First-principles data

formula; case; functional; remark; isotropic ²⁹Si hyperfine coupling a [MHz]; axial ²⁹Si hyperfine coupling b (A∥ = a + 2b) [MHz]
elemental silicon-I; Au–Sb complex (AuSi–SbSi), charge -1, spin 1/2, about Cs symmetry, nucleus: Si with 4 Si at 2.34 to 2.36 Å, 5.82 Å from the atom with the most spin, mean of 2 alike; DD-PBE0 on HSE06 geometries; the isotropic part lacks core polarization; -10.4; -1.98
4H-carborundum; B–Ge complex (BC–GeSi), 4H polytype, charge 0, spin 1/2, on the hexagonal site of Si and the quasi-cubic site of C, about C1 symmetry, nucleus: Si with 3 C at 1.89 to 1.90 Å and 1 B at 1.91 Å, 1.91 Å from the atom with the most spin, mean of 2 alike; DD-PBE0 on HSE06 geometries; the isotropic part lacks core polarization; 17.8; 0.33